Simulation summary

o-Hf<sub>0.5</sub>Zr<sub>0.5</sub>O<sub>2</sub>(100)/a-SiO<sub>2</sub> heterostructure, O atom (bonded to 1 Si at 1.62 Å, 1 Hf at 2.14 Å and 1 Zr at 2.22 Å; 2.6 Å from the defect's centre; at the interface) at an O vacancy with added N (charge -1; 0.3 Å into the orthorhombic Hf0.5Zr0.5O2 from the interface) in a stack by PBEsol ΔSCF on HSE06 geometries (remark: atoms' shifts narrowly missed their lab check; one small model of the interface; the alloy is an ordered stand-in) => O 1s binding energy shift with respect to the same atom without the defect -0.29 eV, initial-state O 1s binding energy shift relative to the same atom in the defect-free structure -0.31 eV, final-state component of the O 1s CLS vs. the same atom in the defect-free cell 0.02 eV
amorphous In-Ga-O with In:Ga = 1:2, O atom (neighbours Ga at 1.87 Å (which has 4 O), Ga at 1.88 Å (4 O), Ga at 1.91 Å (4 O)), defect-free, melt-quenched sample 5 by HSE06 ΔSCF on r²SCAN geometries (remark: not checked against measurements; a learned potential made the glass) => O 1s XPS binding energy shift vs. the mean over O atoms in the defect-free film 0.63 eV
(-111)-oriented monoclinic HfO<sub>2</sub> after surface hydroxylation (2.3 × 10¹⁴ terminal and 2.3 × 10¹⁴ bridging OH groups/cm²), O atom (in C3NiO3; bonded to C; one of 3 alike) of the adsorbed product of the step Ni(CO)4 → Ni(CO)3* + CO, coverage = 0.76/nm2 by PBEsol ΔSCF on r²SCAN+rVV10 geometries (remark: not checked against measurements; the product may have lower forms; less sure, as electrons probably drifted into a level that the hole pulls down) => chemical shift ΔE<sub>b</sub> of the oxygen 1s binding energy relative to oxygen bonded to carbon in Ni(CO)<sub>4</sub> vapour -1.64 eV
amorphous In-Zn-O with In:Zn = 1:2, O atom (of a hydroxyl; neighbours Zn at 1.92 Å (which has 4 O), In at 2.14 Å (4 O); H at 0.984 Å; 0.98 Å from the defect) at interstitial H (charge -1; as a hydroxyl; nearest metals Zn at 2.4 Å, Zn at 2.4 Å, In at 2.6 Å, In at 2.7 Å and Zn at 2.7 Å) by LAK ΔSCF on r²SCAN geometries (remark: a learned potential made the glass; it may ionize in a larger cell; metals trap two of the electrons, and in HSE06 such forms are almost never as stable as charge +1; includes a lasting rearrangement of the glass; without the cell's charged background, about 0.2 eV higher per unit of positive charge) => O 1s XPS binding energy shift vs. the mean over O atoms in the defect-free film 1.52 eV
amorphous phase of In-Ga-Zn-O with 3:2:1 cation stoichiometry, O atom (of a hydroxyl; neighbours Ga at 1.96 Å (which has 4 O), In at 2.17 Å (6 O); H at 0.973 Å; 0.97 Å from the defect) at interstitial H (charge -1; as a hydroxyl; nearest metals Ga at 2.5 Å, In at 2.6 Å, Zn at 2.6 Å, Zn at 3.0 Å and In at 3.1 Å) by r²SCAN ΔSCF (remark: a learned potential made the glass; it may ionize in a larger cell; metals trap two of the electrons, and in HSE06 such forms are almost never as stable as charge +1; includes a lasting rearrangement of the glass; without the cell's charged background, about 0.2 eV higher per unit of positive charge) => O 1s XPS binding energy shift vs. the mean over O atoms in the defect-free film 1.82 eV
4H-SiC in P63mc, O on C's site next to Ti on Si's site, 4H polytype, charge 0, on the C site with 4 Si at 1.88 to 1.90 Å and the Si site with 4 C at 1.88 to 1.89 Å, atom: O with 2 Si at 1.69 Å and 1 Ti at 2.10 Å, part of the defect by HSE06 ΔSCF on r²SCAN geometries (remark: such values missed their lab check; the ground state's spin is unsure) => ΔE<sub>B</sub>(O 1s) relative to O_C (q = +2) -2.21 eV
amorphous phase of In-Ga-Zn-O with 1:2:1 cation stoichiometry, O atom (neighbours Ga at 1.85 Å (which has 4 O), Ga at 1.92 Å (5 O), In at 2.06 Å (4 O)), defect-free, melt-quenched sample 6 by r²SCAN ΔSCF (remark: not checked against measurements; a learned potential made the glass) => O 1s XPS binding energy shift vs. the mean over O atoms in the defect-free film 0.04 eV
hydroxylated (0001) slab of hexagonal La<sub>2</sub>O<sub>3</sub> (OH coverage: 10.0 nm⁻²), surface O atom (bonded to 2 La, and to Zr of the adsorbate; 0.2 Å below the adsorbate-free surface's top heavy atom) beside the adsorbed product of the step O-H* + Zr(NEtMe)4 → O-Zr(NEtMe)3* + HNEtMe, coverage = 0.83/nm2 by r²SCAN ΔSCF on r²SCAN+rVV10 geometries (remark: its lab check passed, but had no case like this; one of several forms of this termination; the surface is metastable, as it has a lower form; the substrate's O line converged slowly; the product may have lower forms; a little less sure, as it converged slowly) => ΔBE(O 1s) vs. the substrate peak 0.63 eV, ΔBE_final(O 1s) vs. substrate peak 0.18 eV
alpha-BeO, (V<sub>O</sub> + H<sub>i</sub>) complex, charge -3, atom: O with 3 Be at 1.52 to 1.57 Å, 2.1 Å from the defect by HSE06 ΔSCF on r²SCAN geometries (remark: such values missed their lab check) => change in oxygen 1s binding energy from its perfect-crystal value -3.39 eV
amorphous In-Zn-O with In:Zn = 1:3, O atom (neighbours Zn at 1.91 Å (which has 4 O), Zn at 2.02 Å (5 O), In at 2.07 Å (3 O); 3.0 Å from the defect) at an O vacancy holding one H (charge -1; as H on metal; the missing O was bonded to 3 In and 1 Zn; nearest metals Zn at 1.8 Å, In at 1.9 Å, Zn at 2.0 Å, In at 2.8 Å and In at 3.7 Å) by r²SCAN ΔSCF (remark: not checked against measurements; a learned potential made the glass; it may ionize in a larger cell; metals trap two of the electrons, and in HSE06 such forms are almost never as stable as charge +1; includes a lasting rearrangement of the glass; without the cell's charged background, about 0.2 eV higher per unit of positive charge) => O 1s XPS binding energy shift vs. the mean over O atoms in the defect-free film -1.67 eV
amorphous phase of In-Ga-Zn-O with 2:1:2 cation stoichiometry, O atom (neighbours Zn at 2.05 Å (which has 4 O), In at 2.08 Å (4 O), In at 2.10 Å (6 O), In at 2.17 Å (5 O); 2.25 Å from the defect) at an O vacancy (charge +2; the missing O was bonded to 1 In and 3 Zn; nearest metals Zn at 1.9 Å, Zn at 2.4 Å, Zn at 2.4 Å, In at 2.6 Å and Zn at 3.1 Å) by LAK ΔSCF on r²SCAN geometries (remark: not checked against measurements; a learned potential made the glass; without the cell's charged background, about 0.2 eV higher per unit of positive charge) => O 1s XPS binding energy shift vs. the mean over O atoms in the defect-free film 0.56 eV
amorphous Ga-Zn-O with Ga:Zn = 2:1, O atom (of a hydroxyl; neighbours Ga at 1.93 Å (which has 5 O), Zn at 2.08 Å (5 O), Zn at 2.16 Å (5 O); H at 0.973 Å; 0.97 Å from the defect) at interstitial H (charge +1; as a hydroxyl; nearest metals Zn at 2.4 Å, Ga at 2.4 Å, Ga at 2.5 Å, Zn at 2.6 Å and Ga at 2.7 Å) by HSE06 ΔSCF on r²SCAN geometries (remark: a learned potential made the glass; without the cell's charged background, about 0.2 eV higher per unit of positive charge) => O 1s XPS binding energy shift vs. the mean over O atoms in the defect-free film 1.31 eV